Computed values

crystal & space group & method & result \\
\hline
PdF₄ & Fdd2, #43 & HSE & computed VBM–CBM gap 2.98 eV \\
CrVTi & I4mm, #107 & r²SCAN & real part of the dielectric function at 633 nm 5.9; dielectric loss factor ε″ at 633 nm wavelength 24 \\
Ba2CaCuV2F14 & C2/c & r²SCAN+U shifted to the HSE06 gap & direct optical absorption onset E_onset at 1 μm⁻¹ 3.30 eV; computed offset of the absorption onset above the band gap 0.00 eV; direct optical absorption onset E_onset at 10 μm⁻¹ 3.37 eV; direct optical absorption coefficient α at λ = 589 nm 0.00 per μm; ideal solar conversion efficiency of a 0.5 micron thick PV cell without phonon-assisted absorption 1.2 % \\
FeNaCl₄ & P2₁2₁2₁, #19 & r²SCAN+U+rVV10 & 3d-projected electron count per Fe site in the occupied bands 5.8; DOS-weighted average of E − E_VBM over occupied Fe 3d states -5.15 eV; 3p-projected electron count per Cl site in the occupied bands 5.6; DOS-weighted average of E − E_VBM over occupied Cl 3p states -1.33 eV \\
Fe₂CeGeO₆ & C2/m, #12 & r²SCAN+U & volume per atom 11.6 A^3/atom \\
Sr2Ag4In5 & Immm & r²SCAN & electric field gradient V_zz at Sr 4.36 ×10²¹ V/m²; quadrupole asymmetry parameter for strontium 0.13; magnitude of the Sr quadrupole coupling constant 32.2 MHz; highest ν_NQR(Sr) 5.36 MHz; electric field gradient V_zz at Ag -5.58 ×10²¹ V/m²; quadrupole asymmetry parameter for silver 0.32 \\
NbPN3 & Amm2 & r²SCAN & elastic tensor component C11 470 GPa; elastic tensor component C12 87.0 GPa; elastic tensor component C13 132 GPa; elastic tensor component C22 393 GPa; elastic tensor component C23 167 GPa; elastic tensor component C33 248 GPa \\
Ga₃Cu & Immm, #71 & r²SCAN & spectral position of the reflectivity minimum 660 nm; reflectivity at the bottom of the spectral dip 72 % \\
Al₅Ga₂Ag & I4/mmm, #139 & r²SCAN & formation energy per atom 0.07 eV per atom \\
KRb₅Br₆ & C2/m, #12 & r²SCAN+rVV10 shifted to the HSE06 gap & RI (long-wavelength limit) 1.60; high-frequency dielectric constant ε_∞ 2.57; real part of the complex refractive index at 589 nm 1.62; birefringence in the long-wavelength limit 0.000; 589 nm birefringence 0.000; Abbe number 39 \\
C₁₆H₁₀N₄ & C2, #5 & r²SCAN+rVV10 & shortest C–H distance 1.08 Å; shortest C–N distance 1.31 Å; C–C nearest-neighbor distance 1.37 Å \\
ZnRhTiMg & P4mm, #99 & r²SCAN & reflectance at 450 nm 50 %; reflectance at 550 nm 52 %; reflectance at 633 nm 50 %; reflectance at 650 nm 49 % \\
CrPdO₄ & Cmmm, #65 & r²SCAN & effective hole mass along the crystallographic c axis 0.82 mₑ; hole mass along the b-axis 1.2 mₑ; hole effective mass along [100] 2.2 mₑ \\
ThCeSr₂As₄ & P2/m, #10 & r²SCAN+rVV10 shifted to the HSE06 gap & RI (long-wavelength limit) 3.58; high-frequency dielectric constant ε_∞ 12.8; real part of the complex refractive index at 589 nm 3.20; birefringence in the long-wavelength limit 0.407; 589 nm birefringence 0.083; direct optical absorption onset E_onset at 1 μm⁻¹ 1.07 eV \\
C₇H₁₇Cl₂F₃N₂O₄Pt & P-1, #2 & r²SCAN+rVV10 & formation energy relative to the convex hull 245 meV per atom; atomisation energy per atom 4.12 eV per atom; mass density 2.50 g/cm3; formation energy with SOC -0.618 eV per atom \\
Al5Sb3Se3 & Pmm2 & r²SCAN+rVV10 & energy separation ΔE to the next valence band 0.56 eV \\